Computed values

Compound & Symmetry & Functional & E$_{form}$ [eV per atom] \\
\hline
rhombohedral Bi1 Cu1 Sr1 & No. 160 & PBEsol & -0.5 \\
monoclinic Al1 Ga1 In10 P12 & No. 8 & HSE06 & -0.4 \\